DFT results

superfluorous phase B (Mg$_{10}$Si$_3$O$_{14}$F$_4$) by G₀W₀@r2SCAN -> calculated direct–fundamental quasiparticle gap difference (G₀W₀, electron–hole interaction neglected) 0.01 eV
CoPd$_2$ZrO$_6$ in C2/m, #12 by r2SCAN+U -> ΔE$_f$ -1.67 eV atom⁻¹
MnFe$_2$Se$_4$ in Pban, #50 by r2SCAN+rVV10 -> magnetic moment per atom 0.00 μ_B/atom
AsSe2 in P21 by r2SCAN+rVV10 -> ΔE$_f$ -0.10 eV atom⁻¹
Pd$_5$Te$_4$ in P$\bar{3}$m1, #164 by r2SCAN+rVV10 -> average volume per atom 20.9 Å3/atom
HfNbMn3Al in P63mc, (0001) surface by r2SCAN -> surface energy γ 2.08 J m⁻²
K4CaAl2H12 in R-3m by r2SCAN (remark: the crystal is unstable) -> ΔE for H$_2$ release 0.68 eV per molecule
cubic strontium dichloride by diffusion Monte Carlo on cohesion (with LDA's fixed nodes, against r2SCAN) -> DMC correction to E$_{coh}$ 0.04 eV atom⁻¹
Sr$_3$SnOS$_4$ in I$\bar{4}$3m, #217 by r2SCAN -> D$_{calc}$ 3.84 g/cm3, signed distance to the hull of all other phases (positive above) 56 meV per atom, cohesive energy per atom 4.58 eV atom⁻¹
Ti$_2$MoTe$_4$ in C2/m, #12, double counting: fixed, bands: pbesol, kelvin: 600 by PBEsol+DMFT at 600 K with a fixed double counting -> relative DMFT spectral weight of the magnetic ions at the poorer gap edge (taken as 0 for no gap or a gap set by a wide band) 0.00 %
Ag$_5$Au$_3$Si$_2$ in P4/mmm, #123 by r2SCAN -> average volume per atom 17.4 Å3/atom
Pb$_3$TiO$_4$ in I4/mcm, #140 by r2SCAN+U+rVV10 -> average volume per atom 16.4 Å3/atom
VCr$_3$Ni$_3$ in I4mm, #107 by r2SCAN -> average volume per atom 12.0 Å3/atom
(C$_2$H$_5$ON)(As$_4$O$_6$) in P$\bar{1}$, #2 by r2SCAN+D4 -> magnetic moment per atom 0.00 μ_B/atom
Mn$_2$CoAl in P4$_2$/mnm, #136, (221)-oriented surface by r2SCAN -> electron work function 4.54 eV
BNO4 in Pbcm, (110) surface by r2SCAN+rVV10 -> surface energy γ 0.17 J m⁻²
BaIr$_2$O$_5$ in P$\bar{1}$, #2 by r2SCANh -> magnetic moment per atom 0.00 μ_B/atom
La$_4$CuP$_4$O in Cm, #8 by r2SCAN+rVV10 -> average volume per atom 23.4 Å3/atom
Ti$_3$SiO$_8$ in Pnn2, #34 by r2SCAN+U -> D$_{calc}$ 4.32 g/cm3, signed distance to the hull of all other phases (positive above) 83 meV per atom
RhIr2S4 in Fd-3m by HSE06 -> calculated smallest direct band-gap energy E$_g$,dir 0.80 eV
Hf$_4$Nb$_2$Fe$_7$ in R$\bar{3}$m, #166 by r2SCAN -> ΔE$_f$ -0.15 eV atom⁻¹
TlNdVN$_3$ in P2$_1$/c, #14, without spin polarization by r2SCAN -> D$_{calc}$ 7.81 g/cm3
IrI₂Br₂ in P1̄ by r2SCAN+rVV10 -> calculated band-gap energy 1.22 eV
h-BN-type zinc(II) oxide in P6$_3$/mmc, #194 by r2SCAN -> D$_{calc}$ 5.97 g/cm3, cohesive energy per atom 3.73 eV atom⁻¹; vs measured: ZnO (P63mc): cohesive energy = 174 kcal/mol; ZnO (zincite, P63mc): density = 5.675 g/cm³ (at STP)
HgSc5Cr5F30 in I-4 by r2SCAN+U -> B$_0$ 106 GPa
Cu2Mo2S5 in C2/m by r2SCAN+rVV10 -> average volume per atom 16.6 Å3/atom
Mn$_3$FeGe$_3$ in Pmma, #51 by r2SCAN -> calculated band-gap energy 0.00 eV
Sr$_2$MgGeP$_3$ in P2$_1$/c, #14, without spin polarization by r2SCAN -> average volume per atom 24.7 Å3/atom
Fe$_7$Co$_8$Sn in R$\bar{3}$m, #166 by r2SCAN -> B$_0$ 192 GPa
Pt16B15N10 in P-4, no spin by r2SCAN -> calculated band-gap energy 0.00 eV
Al$_2$Ge in Cmcm, #63 by r2SCAN -> ΔE$_f$ 0.03 eV atom⁻¹
CuAl2-type iron distannide by r2SCAN -> B$_0$ 81 GPa